Computed values

Q: What does GGA-PBEsol give for a molybdenum-on-titanium substitution (site 1 of 5) in tetragonal Ti5Ga11 (P4mm) (10% Mo substitution)?
A: The near-Fermi-level density of states (DOS, window half-width ≈ 0.4 eV) is 0.444 states/eV per atom.

Q: What does HSE12s give for HfCo4Ag (F-43m)?
A: The near-Fermi-level density of states (DOS, window half-width ≈ 0.4 eV) is 0.300 states/eV per atom, the spin polarization near E_F is 13.03 % and the highest spin magnetic moment among all atomic sites is 2.106 μ_B.

Q: What does MS0 give for a lead-on-tin substitution in rhombohedral Ca3Au4Sn (R-3m) (sublattice concentration 1/4)?
A: The near-Fermi-level density of states (DOS, window half-width ≈ 0.4 eV) is 0.379 states/eV per atom.

Task: estimate the r²SCAN result for tetragonal NaPoSe2 (I41/amd).
Answer: near-Fermi-level density of states (DOS, window half-width ≈ 0.4 eV) 0.194 states/eV per atom

Task: estimate the r2SCAN+rVV10 result for a neutral H interstitial in Mn2Zn5Ga (Pbam) (32-atom cell).
Answer: near-Fermi-level density of states (DOS, window half-width ≈ 0.4 eV) 0.350 states/eV per atom, spin polarization near E_F -30.34 %, total spin magnetic moment of the cell 24.49 μ_B and highest spin magnetic moment among all atomic sites 3.487 μ_B

Q: What does r²SCAN give for tetragonal La8GeSe7 (I4/mmm)?
A: The near-Fermi-level density of states (DOS, window half-width ≈ 0.4 eV) is 0.531 states/eV per atom.

Task: estimate the r²SCAN result for an iron-on-rhodium substitution in tetragonal NbRhNi8Al2 (P4/mmm) (sublattice concentration 1/4).
Answer: near-Fermi-level density of states (DOS, window half-width ≈ 0.4 eV) 0.584 states/eV per atom, spin polarization near E_F -43.20 %, total spin magnetic moment of the cell 7.814 μ_B and highest spin magnetic moment among all atomic sites 2.149 μ_B

Task: estimate the GGA-PBEsol result for orthorhombic RuPtNi3Al3 (Amm2).
Answer: near-Fermi-level density of states (DOS, window half-width ≈ 0.4 eV) 0.612 states/eV per atom

Q: What does HSE12s give for a cobalt-on-manganese substitution in orthorhombic Mn2Ni5Si (Pbam) (sublattice concentration 1/8)?
A: The near-Fermi-level density of states (DOS, window half-width ≈ 0.4 eV) is 0.150 states/eV per atom, the spin polarization near E_F is 44.62 %, the total spin magnetic moment of the cell is 46.4 μ_B and the highest spin magnetic moment among all atomic sites is 4.081 μ_B.

Task: estimate the HSE result for a fluorine-on-boron substitution (site 3 of 3) in ω-tungsten diboride (sublattice concentration 1/32).
Answer: near-Fermi-level density of states (DOS, window half-width ≈ 0.4 eV) 0.212 states/eV per atom

Task: estimate the r2SCAN+rVV10 result for the neutral copper interstitial in monoclinic Pt2S2SeTe (Cm) (calculated in a cell of 36 atoms).
Answer: near-Fermi-level density of states (DOS, window half-width ≈ 0.4 eV) 0.267 states/eV per atom

Task: estimate the GGA-PBEsol result for a neutral missing nickel atom (next to 8 Ni and 4 Pd) in tetragonal Pd4Ni5 (I4/mmm) (calculated in a cell of 27 atoms).
Answer: near-Fermi-level density of states (DOS, window half-width ≈ 0.4 eV) 1.452 states/eV per atom, spin polarization near E_F -59.15 % and highest spin magnetic moment among all atomic sites 0.856 μ_B

Task: estimate the WC result for a neutral missing arsenic atom (site 1 of 2) in monoclinic Ga4N3As (Pm) (calculated in a cell of 32 atoms).
Answer: near-Fermi-level density of states (DOS, window half-width ≈ 0.4 eV) 0.070 states/eV per atom

Q: What does r2SCAN+SOC give for tetragonal LaY2Pd9 (P4/mmm)?
A: The near-Fermi-level density of states (DOS, window half-width ≈ 0.4 eV) is 0.406 states/eV per atom.

Task: estimate the HSE result for a sodium-on-tantalum substitution in tetragonal Ta2Co (I4/mcm) (sublattice concentration 1/16).
Answer: near-Fermi-level density of states (DOS, window half-width ≈ 0.4 eV) 0.629 states/eV per atom

Task: estimate the WC result for a neutral gold antisite on the germanium site (next to 2 Au and 1 Ge) in monoclinic Ba4Au5Ge3 (Cm) (calculated in a cell of 36 atoms).
Answer: near-Fermi-level density of states (DOS, window half-width ≈ 0.4 eV) 0.420 states/eV per atom

Task: estimate the GGA-PBEsol result for a magnesium-on-tin substitution in cubic MnCo2Sn (Fm-3m) (sublattice concentration 1/8).
Answer: near-Fermi-level density of states (DOS, window half-width ≈ 0.4 eV) 0.525 states/eV per atom, spin polarization near E_F 47.95 %, total spin magnetic moment of the cell 38.31 μ_B and highest spin magnetic moment among all atomic sites 3.103 μ_B

Task: estimate the HSE result for Ag substituting for W in WP2 (Cmc21) (8.33% Ag) (remark: doubtful: the average over energy may be far from the value at the Fermi level itself, and can even change the other way).
Answer: near-Fermi-level density of states (DOS, window half-width ≈ 0.4 eV) 0.129 states/eV per atom

Q: What does r²SCAN give for monoclinic Ti2V2Si2C (Cm)?
A: The near-Fermi-level density of states (DOS, window half-width ≈ 0.4 eV) is 0.606 states/eV per atom.

Q: What does r²SCAN give for monoclinic La5As3PSb (Cm)?
A: The near-Fermi-level density of states (DOS, window half-width ≈ 0.4 eV) is 0.138 states/eV per atom.

Q: What does r2SCAN+D4 give for a bismuth-on-antimony substitution (next to 2 Au and 3 Se) in monoclinic AuSb3Se3 (P21/m) (sublattice concentration 1/12)?
A: The near-Fermi-level density of states (DOS, window half-width ≈ 0.4 eV) is 0.330 states/eV per atom.

Task: estimate the GGA-PBEsol result for Cu substituting for Pt in CrIrPt2 (P4/mmm) (1 in 16).
Answer: near-Fermi-level density of states (DOS, window half-width ≈ 0.4 eV) 0.990 states/eV per atom, spin polarization near E_F 51.44 %, total spin magnetic moment of the cell 17.47 μ_B and highest spin magnetic moment among all atomic sites 2.414 μ_B

Q: What does GGA-PBEsol give for a silicon-on-aluminum substitution in tetragonal Hf2Al (I4/mcm) (25% Si substitution)?
A: The near-Fermi-level density of states (DOS, window half-width ≈ 0.4 eV) is 0.969 states/eV per atom.

Task: estimate the TM result for TiPt4Pd3Si8 (Pm).
Answer: near-Fermi-level density of states (DOS, window half-width ≈ 0.4 eV) 0.382 states/eV per atom